1. Si(100)-(2×1) with one OH and one H on each dimer (OH all on the same side of the row) and adsorbed AlCl3, molecular adsorbate, areal density 0.85 nm⁻²: r2SCAN+rVV10 (remark: not checked against measurements) adsorption energy relative to ½ Al2Cl6 -1.28 eV
2. OH/H2O-terminated AlN(0001) (3:1 ratio, all surface Al atoms capped), band of the O-H stretch of hydrogen-bonded OH2 bonded to Al (the 5th highest in wavenumber of 6 such; one mode per cell), supercell cross-section 1.0 nm²: GGA-PBEsol (remark: not checked against measurements; the slab has an unscreened polarization field; rough, from few k-points) IR band intensity per simulation cell (sum over both field directions parallel to the surface) 2500 km/mol
3. tantalum [Im-3m], tensile loading in the [210] direction, uniaxial stress state: RPBE tensile Cauchy stress σ at a strain of 15% 14.6 GPa, tensile Cauchy stress σ at a strain of 17.5% 15.3 GPa, tensile Cauchy stress σ at a strain of 18.8% 14.9 GPa, tensile Cauchy stress σ at a strain of 20% 13.1 GPa
4. HfZrO4 [Pc], Co on Hf's site, an ordered alloy, in its lowest form at each charge: HSE (remark: the supercell may bias an open shell's anisotropy; not checked against measurements) ε(-2/-3) − E_VBM at ΔV/V = -1.5% (hydrostatic) 5.554 eV, ε(-2/-3) − E_VBM at ΔV/V = +1.5% (hydrostatic) 5.417 eV, (-2/-3) charge transition level above the VBM at -2% biaxial strain in the (001) plane 5.501 eV, (-2/-3) charge transition level above the VBM at +2% biaxial strain in the (001) plane 5.434 eV, defect level E(-2/-3) − E_v, uniaxially stressed along [100] to -1% strain 5.483 eV, defect level E(-2/-3) − E_v, uniaxially stressed along [100] to +1% strain 5.489 eV
5. the reaction C2H6* → 2 CH3* on N-terminated ε-TaN(10-11): harmonic transition-state theory on RPBE//rev-vdW-DF2 log10 of the rate constant of the forward reaction in s⁻¹ at 200 °C -8.0, log10 of the rate constant of the forward reaction in s⁻¹ at 300 °C -4.4, log10 of the rate constant of the forward reaction in s⁻¹ at 400 °C -1.9, log10 of the backward rate constant in site⁻¹ s⁻¹ at 300 °C and unit coverages -12.4, log10 of the reaction probability per incident gas molecule at 300 °C -19.9
6. solid Al(acac)3, molecular crystal, space group P21/c, 4 formula units per primitive cell: PBE0-D4//rev-vdW-DF2 (remark: the same calculation in rev-vdW-DF2 missed its lab check on differences between like compounds; melting and decomposition are ignored; this method overstates metal-organics' vapor pressures, on average over tenfold; a very soft mode may overstate the entropy and pressure) log10 VP (Pa, 25 °C) -0.9, log10 VP (Pa, 75 °C) 2.1, log10 VP (Pa, 125 °C) 4.4, log10 VP (Pa, 175 °C) 6.1, solid–vapour equilibrium temperature at 1 Torr 348 K
7. β-Si3N4(0001) with 6.0 NH2 and 6.0 NH per nm², N atom (in C2H11AlHfN3; bonded to 2 H and Hf; accepting an H bond from N) of the adsorbed product of the step Hf-N-H* + AlMe3 → Hf-N-AlMe2* + CH4 (earlier: HfCl4 binds at N-H and loses Cl as HCl, then NH3 replaces the grafted group's Cl with NH2, releasing HCl (three times)), coverage 0.67 per nm²: HSE06 ΔSCF on r2SCAN+rVV10 geometries (remark: its lab check passed, but had no case like this; the product may have lower forms) nitrogen 1s ionisation energy referred to the adsorbate-free surface's vacuum level after calibration against a single measured line 400.71 eV, E_B(N 1s) − E_B(substrate N 1s) 0.28 eV
8. cyclo[CH(CH2CH3)CH2CH2CH2CH2] adsorbate on the Ru/Si-terminated (110) facet of RuSi (CsCl type): rev-vdW-DF2 (remark: this method missed its lab check) binding energy to the surface (negative if bound) -0.76 eV, energy of formation from CH4(g) and H2(g) 3.88 eV
9. dissociation of SiIN(C(CH3)(NCH3))(CH3)* into Me-amd* and SiI* on the Si-terminated IrSi(011) surface (axes b < a < c), Me-amd: N,N'-dimethylacetamidinate: harmonic transition-state theory on r2SCAN+rVV10//rev-vdW-DF2 (remark: the same calculation in rev-vdW-DF2 missed its lab check on barriers; an adsorbate has partly split) log10 of the backward rate constant in site⁻¹ s⁻¹ at 300 °C and unit coverages 9.1
10. freestanding (112)-oriented tetragonal HfO2 (P42/nmc) thin film with a thickness of 8 cation layers, indexed in a 3.6 × 3.6 × 5.2 Å basis, double-sided H2O adsorption, 1 per side per 36 Å² cell: one-shot HSE06 on r2SCAN+rVV10 orbitals and geometries (remark: not checked against measurements; it may have no barrier to the lower form; sensitive to the arrangement of H; only metastable) IP − IP_bare (each from the bulk valence band edge and averaged over both faces) 1.67 eV
11. amorphous indium gallium oxide with an atomic In:Ga ratio of 3:1, O atom (bonded to 4 In; 3.55 Å from the defect) at an O vacancy (charge +2; the missing O was bonded to 3 In; nearest metals In at 2.3 Å, In at 2.5 Å, In at 2.6 Å, In at 2.6 Å and Ga at 3.5 Å): LAK on r2SCAN geometries (remark: such values missed their lab check; a learned potential made the glass) nuclear quadrupole coupling constant C_Q of ¹⁷O 2.61 MHz
12. gas-phase reaction BiH2(NHMe) → BiH + MeNH2: transition-state theory on CCSD(T)//PBE0-D3(BJ) (remark: not checked against measurements; the products need a change of spin) lg(k∞/s⁻¹) at T = 200 °C -2.7, lg(k∞/s⁻¹) at T = 300 °C 0.1, lg(k∞/s⁻¹) at T = 400 °C 2.0
13. wurtzite AlN with substitutional Mg (4.17% of cations) and substitutional O (4.17% of anions), zero stress, one Al46Mg2N46O2 special quasirandom structure (SQS): HSE √(C_33^D/ρ) 10.96 km/s
14. an isolated pair of neutral Kr atoms, lowest electronic state found, relative to the separate atoms: scalar-relativistic r2SCAN (remark: this method missed its lab check on noble gases' repulsion below 80 eV) interatomic potential energy U(r) at r = 2.2 Å 4.660 eV, interatomic potential energy U(r) at r = 2.4 Å 2.488 eV, interatomic potential energy U(r) at r = 2.6 Å 1.295 eV, interatomic potential energy U(r) at r = 2.8 Å 0.653 eV, interatomic potential energy U(r) at r = 3 Å 0.315 eV, interatomic potential energy U(r) at r = 3.25 Å 0.115 eV
15. the gas-phase reaction cyclo[CH(SiH3)CHCHCHCH] → cyclo[C(SiH2)CHCHCHCH] + H2: PBE0-D3(BJ) imaginary frequency of the transition state (magnitude) 1354 1/cm, stretched C-H bond length in the TS geometry (bond breaking) 1.751 Å, stretched Si-H bond length in the TS geometry (bond breaking) 1.724 Å, TS distance of the nascent H–H bond 0.988 Å
16. bare Rh(111) surface, C atom (bonded to O and 2 C, and to Rh of the surface; C-O 1.40 Å, C-C 1.44 to 1.50 Å, C-surface Rh 2.12 Å) of intact adsorbed acetylacetone (enol), at a coverage of 1.01/nm²: PBEsol ΔSCF on r2SCAN+rVV10 geometries (remark: its lab check passed, but had no case like this) C 1s core-level binding energy (CLBE, Fermi-level reference, aligned to one measured peak) 285.81 eV
17. NH2 on freestanding 1L-WSe2, molecular adsorbate, areal density 0.66 nm⁻²: r2SCAN+rVV10 E_def(surface) 0.00 eV, energy cost of distorting the adsorbate from its free geometry to its adsorbed geometry 0.00 eV, adsorbate-surface interaction energy E_int at the adsorbed geometry -0.20 eV, E_ads,nl (nonlocal dispersion part of the adsorption energy) -0.10 eV, change in zero-point energy upon adsorption 0.06 eV, highest harmonic wavenumber of the adsorbate 3448 1/cm
18. a-InGaZnO4 at a low density of 5.53 g/cm³, Zn atom (with a share of the trapped electrons; neighbours O at 1.94, 1.98 and 2.13 Å; nearest metal In at 2.52 Å; 2.7 Å from the defect) at an O vacancy holding one H (charge -1; as H on metal; the missing O was bonded to 1 In, 2 Ga and 1 Zn; nearest metals Ga at 1.8 Å, In at 2.5 Å, Ga at 2.5 Å, Zn at 2.7 Å and Zn at 2.9 Å): r²SCAN (remark: such values missed their lab check; a learned potential made the glass; it may ionize in a larger cell; metals trap two of the electrons, and in HSE06 such forms are almost never as stable as charge +1; includes a lasting rearrangement of the glass) ⁶⁷Zn C_Q -22.9 MHz, electric-field-gradient (EFG) asymmetry η 0.43
19. amorphous SiO2 surface with an OH density of 4.1 nm⁻², etch step (*O)SiF3 + HCl(g) → *OH + SiClF3(g) (HCl breaking the last Si-O back bond; once the site has reacted with 2 HF), initial bond lengths at one Si site: Si–F 1.57, 1.57, 1.57 Å, Si–O 1.59 Å, cell area 1.45 nm²: r2SCAN+rVV10 (remark: this method missed its lab check on barriers; one patch of a glass that a learned potential made; one site of one small amorphous model; the surface is metastable, as it has a lower form) E(TS) − E(adsorbed state) 1.45 eV, transition-state energy relative to the separated reactants 0.84 eV, reverse activation energy from the adsorbed products 0.54 eV
20. CO(ads) layer on MoSi2(110) (tetragonal phase, Mo/Si-term.), cell cross-section 1.25 nm^2: rev-vdW-DF2 work function at a coverage of 6.4 per nm² 5.86 eV, mean net charge per adsorbate from Bader analysis, coverage 6.4 per nm² -0.35 e, work function at a coverage of 8.0 per nm² 5.67 eV, mean net charge per adsorbate from Bader analysis, coverage 8.0 per nm² -0.37 e, work function at a coverage of 11.2 per nm² 5.58 eV, mean net charge per adsorbate from Bader analysis, coverage 11.2 per nm² -0.40 e
21. neutral Fe atom interacting with a neutral La atom in vacuum, most stable electronic state found, E = 0 for the dissociated atoms: scalar-relativistic Hartree-Fock (remark: not checked against measurements) interatomic potential energy U(r) at r = 0.3 Å 8959.0 eV, interatomic potential energy U(r) at r = 0.35 Å 6021.6 eV, interatomic potential energy U(r) at r = 0.4 Å 4219.2 eV, interatomic potential energy U(r) at r = 0.45 Å 2985.8 eV, interatomic potential energy U(r) at r = 0.5 Å 2125.5 eV, interatomic potential energy U(r) at r = 0.6 Å 1152.3 eV
22. bare Ir(111) surface, C atom (bonded to 2 H and O, and to Ir of the surface) of intact adsorbed HCHO, at a coverage of 0.98/nm²: r2SCAN+rVV10 (remark: at best metastable, as a reacted form is lower) length of the C–H bond 1.09 Å, length of the C–O bond 1.42 Å, C–Ir bond length to the surface 2.08 Å, Δz above the uppermost heavy atom of the adsorbate-free surface 2.0 Å
23. gaseous GeEt3Cl⁺, doublet, cation of: chlorotriethylgermane: ωB97X-D3(BJ) Hirshfeld partial charge on germanium 0.51 e, least positive Hirshfeld charge on one ethyl ligand 0.10 e, most positive Hirshfeld charge on one ethyl ligand 0.36 e, Hirshfeld partial charge on chlorine -0.06 e, net Hirshfeld spin population at the Ge site 0.17, lowest Hirshfeld spin population on one ethyl ligand 0.06
24. Al0.75Sc0.25N in the zinc blende structure with compensating vacancy concentrations of 4.17% on the cation sublattice and 4.17% on the nitrogen sublattice, zero stress, one Al34Sc12N46 special quasirandom structure (SQS): HSE06 on r2SCAN+rVV10 geometries (remark: this method missed its lab check) calculated band gap (counting any defect levels) 1.90 eV